{"formula": "amorphous GaZnO_x (Ga/Zn = 1/2)", "case": "O atom (of a hydroxyl; neighbours Ga at 2.04 Å (which has 5 O), Zn at 2.08 Å (4 O); H at 0.979 Å; 0.98 Å from the defect) at interstitial H (charge +1; as a hydroxyl; nearest metals Ga at 2.4 Å, Zn at 2.5 Å, Zn at 2.6 Å, Zn at 2.8 Å and Ga at 2.9 Å), 1 eV broadening, energies calibrated against the measured ZnO peak", "xc": "r²SCAN with half a core hole", "remark": "not checked against measurements; a learned potential made the glass; includes a lasting rearrangement of the glass", "peak cross-section of the O K-edge absorption (1st of 2 peaks) [Mb]": 0.73, "peak cross-section of the O K-edge absorption (2nd of 2 peaks) [Mb]": 1.32}
{"formula": "In-Ga-Zn oxide (amorphous, 10:1:1 metal atomic ratio)", "case": "O atom (neighbours Ga at 1.99 Å (which has 5 O), In at 2.10 Å (5 O), In at 2.16 Å (5 O), In at 2.48 Å (6 O)), defect-free quenched configuration #6, spectral broadening 1 eV, measured ZnO peak used as the energy calibration standard", "xc": "r²SCAN with a full core hole", "remark": "not checked against measurements; a learned potential made the glass", "peak cross-section of the O K-edge absorption (1st of 2 peaks) [Mb]": 1.14, "peak cross-section of the O K-edge absorption (2nd of 2 peaks) [Mb]": 0.94}
{"formula": "amorphous In-Ga oxide (In:Ga = 2:1)", "case": "O atom (neighbours Ga at 1.84 Å (which has 4 O), In at 2.19 Å (5 O), In at 2.44 Å (5 O), In at 2.44 Å (6 O); 2.33 Å from the defect) at an O vacancy (charge 0; the missing O was bonded to 2 In and 2 Ga; nearest metals Ga at 1.6 Å, In at 2.1 Å, Ga at 2.2 Å, In at 2.4 Å and Ga at 3.4 Å), 1 eV broadening, energy scale calibrated to ZnO's measured peak", "xc": "r²SCAN with half a core hole", "remark": "not checked against measurements; a learned potential made the glass; the structure isn't a minimum in HSE06", "peak cross-section of the O K-edge absorption (1st of 3 peaks) [Mb]": 1.00, "peak cross-section of the O K-edge absorption (2nd of 3 peaks) [Mb]": 1.03, "peak cross-section of the O K-edge absorption (3rd of 3 peaks) [Mb]": 0.46}
{"formula": "amorphous InGaO_x (In/Ga = 3/1)", "case": "O atom (neighbours In at 2.11 Å (which has 6 O), In at 2.14 Å (5 O), In at 2.15 Å (6 O), In at 2.58 Å (7 O)), defect-free quenched configuration #7, spectral broadening 1 eV, measured ZnO peak used as the energy calibration standard", "xc": "r²SCAN with half a core hole", "remark": "not checked against measurements; a learned potential made the glass", "peak cross-section of the O K-edge absorption (1st of 2 peaks) [Mb]": 0.99, "peak cross-section of the O K-edge absorption (2nd of 2 peaks) [Mb]": 0.97}
{"formula": "In-Ga-Zn oxide (amorphous, 2:3:1 metal atomic ratio)", "case": "O atom (neighbours Ga at 1.85 Å (which has 4 O), Zn at 2.11 Å (5 O), In at 2.13 Å (6 O), In at 2.24 Å (6 O)), defect-free quenched configuration #3, spectral broadening 1 eV, measured ZnO peak used as the energy calibration standard", "xc": "r²SCAN with half a core hole", "remark": "not checked against measurements; a learned potential made the glass", "peak cross-section of the O K-edge absorption (1st of 3 peaks) [Mb]": 1.02, "peak cross-section of the O K-edge absorption (2nd of 3 peaks) [Mb]": 1.00, "peak cross-section of the O K-edge absorption (3rd of 3 peaks) [Mb]": 0.39}
{"formula": "amorphous InGaZnO4", "case": "O atom (neighbours In at 2.06 Å (which has 4 O), In at 2.07 Å (4 O), In at 2.17 Å (6 O); 2.48 Å from the defect) at an O vacancy (charge +2; the missing O was bonded to 3 In; nearest metals In at 2.1 Å, In at 2.2 Å, In at 2.4 Å, Ga at 3.2 Å and In at 3.3 Å), 1 eV broadening, energies calibrated against the measured ZnO peak", "xc": "LAK with a full core hole on r²SCAN geometries", "remark": "not checked against measurements; a learned potential made the glass", "peak cross-section of the O K-edge absorption (1st of 2 peaks) [Mb]": 1.05, "peak cross-section of the O K-edge absorption (2nd of 2 peaks) [Mb]": 0.68}
{"formula": "In-Ga-Zn oxide (amorphous, 1:3:2 metal atomic ratio)", "case": "O atom (neighbours Zn at 1.91 Å (which has 4 O), Zn at 1.94 Å (4 O), Zn at 1.97 Å (4 O), Zn at 2.01 Å (5 O)), defect-free quenched configuration #5, spectral broadening 1 eV, measured ZnO peak used as the energy calibration standard", "xc": "LAK with a full core hole on r²SCAN geometries", "remark": "not checked against measurements; a learned potential made the glass", "peak cross-section of the O K-edge absorption (1st of 4 peaks) [Mb]": 0.79, "peak cross-section of the O K-edge absorption (2nd of 4 peaks) [Mb]": 0.92, "peak cross-section of the O K-edge absorption (3rd of 4 peaks) [Mb]": 0.59, "peak cross-section of the O K-edge absorption (4th of 4 peaks) [Mb]": 0.59}
{"formula": "amorphous In-Ga-Zn oxide (In:Ga:Zn = 5:1:6)", "case": "O atom (neighbours Zn at 1.95 Å (which has 4 O), Zn at 1.98 Å (4 O), In at 2.13 Å (5 O), Zn at 2.21 Å (4 O); 2.35 Å from the defect) at an O vacancy (charge +2; the missing O was bonded to 2 In and 2 Zn; nearest metals In at 2.2 Å, Zn at 2.5 Å, Zn at 2.5 Å, Zn at 2.9 Å and Zn at 3.2 Å), 1 eV broadening, energy scale calibrated to ZnO's measured peak", "xc": "r²SCAN with half a core hole", "remark": "not checked against measurements; a learned potential made the glass; includes a lasting rearrangement of the glass", "peak cross-section of the O K-edge absorption (1st of 3 peaks) [Mb]": 1.37, "peak cross-section of the O K-edge absorption (2nd of 3 peaks) [Mb]": 1.18, "peak cross-section of the O K-edge absorption (3rd of 3 peaks) [Mb]": 0.51}